DFT results

1. organosilicate glass (SiCOH) with two methyl groups to three Si (modelled as Si27C18O45H54), reaction Si-CH3 + NH3 → Si-NH2 + CH4 of one molecule with one Si-CH3 bond, at one 1.83 Å bond picked as typical, with the attacked Si bonded to 3 O and 1 C, and the leaving C to 3 H and 1 Si at angles of 108°, 111° and 113° to the bond, at the transition state: r²SCAN+rVV10 (remark: the glass is a bond-switching model) Bader atomic charge Q of the attacked silicon centre 3.18 e, atoms-in-molecules (AIM) net charge of the leaving carbon -0.57 e, partial charge (Bader) on the molecule's N -1.52 e, atoms-in-molecules (AIM) net charge of the transferred hydrogen 0.36 e
2. amorphous hydrogenated silicon carbonitride (a-SiCN:H) containing 39 at.% hydrogen (Si36N22C28H54 model), reaction Si-N + CH3OH → Si-OCH3 + H-N of one molecule with one Si-N bond, at one 1.72 Å bond picked as typical, with the attacked Si bonded to 2 N and 2 C, and the leaving N to 3 Si at angles of 113° and 121° to the bond, in the product: r²SCAN+rVV10 (remark: the glass is a bond-switching model; the attacked bond doesn't fully break) Bader atomic charge Q of the attacked silicon centre 2.98 e, atoms-in-molecules (AIM) net charge of the leaving nitrogen -1.98 e, partial charge (Bader) on the molecule's O -1.36 e, atoms-in-molecules (AIM) net charge of the transferred hydrogen 0.41 e
3. hydrogenated amorphous silicon-carbon alloy (a-SiC:H) with 42 at.% H (model composition Si40C44H60), reaction Si-CH3 + H2O → Si-OH + CH4 of one molecule with one Si-CH3 bond, at one 1.88 Å bond picked as typical, with the attacked Si bonded to 1 H and 3 C, and the leaving C to 3 H and 1 Si at angles of 109°, 111° and 115° to the bond, in the product: r²SCAN+rVV10 (remark: the glass is a bond-switching model) Bader atomic charge Q of the attacked silicon centre 2.87 e, partial charge (Bader) on the molecule's O -1.44 e
4. a-SiO2, reaction Si-O + HF → Si-F + H-O of one molecule with one Si-O bond, precursor state, intact molecule beside a representative 1.63 Å bond in a 128° Si–O–Si bridge, target Si bound to 4 O, departing O to 2 Si: r²SCAN+rVV10 (remark: a learned potential made the glass) Bader atomic charge Q of the attacked silicon centre 3.26 e, atoms-in-molecules (AIM) net charge of the leaving oxygen -1.63 e, partial charge (Bader) on the molecule's F -0.79 e, atoms-in-molecules (AIM) net charge of the transferred hydrogen 0.76 e
5. silicon-rich hydrogenated amorphous silicon nitride (SiN:H) with 13% H (modelled as Si52N56H16), reaction Si-N + HF → Si-F + H-N of one molecule with one Si-N bond, at one 1.75 Å bond picked as typical, with the attacked Si bonded to 4 N, and the leaving N to 3 Si at angles of 118° and 127° to the bond, with the molecule beside it, before it reacts: r²SCAN+rVV10 (remark: the glass is a bond-switching model) Bader atomic charge Q of the attacked silicon centre 3.08 e, atoms-in-molecules (AIM) net charge of the leaving nitrogen -2.30 e, partial charge (Bader) on the molecule's F -0.82 e, atoms-in-molecules (AIM) net charge of the transferred hydrogen 0.74 e